Simulation summary

r2SCAN meta-GGA predicts that Dy3Ru4Al12 intermetallic (P63/mmc, #194) has an average atomic basin volume of dysprosium from Bader analysis of 17.0 Å³, an average atomic basin volume of ruthenium from Bader analysis of 35.2 Å³ and an average atomic basin volume of aluminum from Bader analysis of 10.3 Å³.